At the rev-vdW-DF2 level, HI(ads) on Mo(321) (remark: this method missed its lab check) shows an adsorption energy (negative values indicate binding) of -0.97 eV. At the r²SCAN+rVV10//rev-vdW-DF2 level, AlHF$_{2}$(ads) on Rh(111) (remark: the same calculation in rev-vdW-DF2 missed its lab check; a bond is so stretched that an adsorbate may be little more than its pieces; the slab's lower magnetic state isn't used) shows an adsorption energy (negative values indicate binding) of -2.82 eV and a formation energy E$_{f}$ with respect to solid aluminum and gaseous HF and H$_{2}$ of -4.99 eV. At the HSE06-D3//r²SCAN+rVV10 level, HCOOH-adsorbed hydroxylated anatase TiO$_{2}$ (001) surface, 4.7 terminal OH groups/nm² (0.78 intact molecules per nm²) (remark: not checked against measurements; the real surface's reconstruction is left out) shows an E$_{ads}$ (negative for stable adsorption) of -0.89 eV. At the optB88-vdW//rev-vdW-DF2 level, Al(N(CH$_{3}$)$_{2}$)F$_{2}$ on the Al-terminated Al$_{3}$Ti(110) surface (remark: the same calculation in rev-vdW-DF2 missed its lab check) shows an adsorption energy (negative values indicate binding) of -2.52 eV and a formation energy relative to Al(s), CH$_{4}$(g), NH$_{3}$(g), HF(g) and H$_{2}$(g) of -3.85 eV. At the rev-vdW-DF2 level, RuCp2 adsorbed on Ru(0001) precovered with 1.3 (Cp) per nm² (periodic surface cell of 1.59 square nanometres) (remark: this method missed its lab check on clean surfaces) shows an adsorption energy (negative values indicate binding) of -0.71 eV. According to rev-vdW-DF2, clean RuAl(110) with adsorbed TaCl$_{5}$ (1.00 intact molecules per nm²) (remark: the same calculation in r2SCAN+rVV10 missed its lab check; at best metastable, as a reacted form is lower in r2SCAN+rVV10) has an E$_{ads}$ (negative for stable adsorption) of -3.14 eV. According to r²SCAN+rVV10, HfCl4 adsorbed on hydroxylated monoclinic ZrO2(-111), with 4.5 bridging OH per nm² (coverage 0.75 per nm², intact) (remark: not checked against measurements; a bond of the surface opens) has an E$_{ads}$ (negative for stable adsorption) of -3.46 eV. According to RPBE//rev-vdW-DF2, AlH$_{2}$(CH$_{2}$CHCH$_{2}$)(ads) on RhAl(110) with Al/Rh termination (remark: the same calculation in rev-vdW-DF2 missed its lab check) has an adsorption energy (negative values indicate binding) of -2.44 eV and a formation energy E$_{f}$ with respect to solid aluminum and gaseous CH$_{4}$ and H$_{2}$ of 1.91 eV. At the RPBE-D3//r²SCAN+rVV10 level, SiF$_{4}$ on fluorinated monoclinic HfO$_{2}$(001) with F_br at 7.6 nm⁻² (0.95 intact molecules per nm²) (remark: not checked against measurements; one of several forms of this termination; the surface is metastable, as it has a lower form; at best metastable, as a reacted form is lower in r2SCAN+rVV10) shows an E$_{ads}$ (negative for stable adsorption) of -0.44 eV. At the r²SCAN+rVV10 level, ZnCl2 adsorbed on bare Cu(111) (coverage 1.14 per nm², intact) (remark: this method missed its lab check; at best metastable, as a reacted form is lower in r2SCAN+rVV10) shows an E$_{ads}$ (negative for stable adsorption) of -1.66 eV. At the r²SCAN+rVV10 level, atomic F adsorbed on fluorinated bixbyite In2O3(111), with 3.4 bridging F per nm² (θ = 0.56 nm⁻²) (remark: not checked against measurements; a self-trapped state could be lower; the gap nearly closes, so it's sensitive to the cell and method) shows an E$_{ads}$ (negative for stable adsorption) of -2.29 eV and an adsorption energy using one-half the total energy of free F$_{2}$ as the zero of -1.43 eV. At the RPBE level, atomic N adsorbed on bare TiN(111), ending in Ti (θ = 1.08 nm⁻²) (remark: the same calculation in r2SCAN+rVV10 missed its lab check; the slab's magnetism is unchecked) shows an E$_{ads}$ (negative for stable adsorption) of -7.36 eV and an adsorption energy using one-half the total energy of free N$_{2}$ as the zero of -2.30 eV.